According to DFT-HSE06, Ru3CuAl4 [Pmmm] has a density of states within about 0.4 eV of the Fermi level of 0.181 states/eV per atom.

At the DFT (LDA) level, a (10-10) slab of Sc6RuP2 [P-62m, #189] (18.5 Å thick film) shows a density of states within about 0.2 eV of the Fermi level of 1.088 states/eV per atom.

At the DFT-PBEsol level, Tl2TiO3 [Pnma, #62] (remark: doubtful: the cells may differ in a second way, such as a distortion that only some of them made, so their differences needn't come from the stated change) shows a calculated band gap of 1.16 eV.

At the MACE-MPA-0 (machine-learned potential) level, the (101) surface of MoPt [P4/mmm] (6.8 Å film) shows a surface energy of 1.95 J/m2.

According to DFT-PBEsol, tellurium-site iodine (next to 2 Bi, 3 In and 1 Sb) in In2BiSbTe4 [P2/m, #10] (1-in-16 replacement) (remark: doubtful) has a substitution energy of 0.08 eV.

According to rVV10, a neutral tantalum-on-hafnium antisite defect (next to 2 Se and 4 Te) in Hf2TaSe3Te3 [Cm, #8] (27-atom supercell) has a density of states within about 0.4 eV of the Fermi level of 0.441 states/eV per atom.

According to vdW-DF-cx, selenium-site arsenic (3-fold site) in In2ZrSe3 [P21/m, #11] (1-in-12 replacement) (remark: doubtful: it includes the strain energy of another functional's geometry) has a substitution energy of 1.06 eV.

According to DFT (LDA), bismuth-site hafnium in BiIn3Se6 [P21/m, #11] (1-in-4 replacement) (remark: doubtful: it includes the strain energy of another functional's geometry) has a substitution energy of -2.12 eV.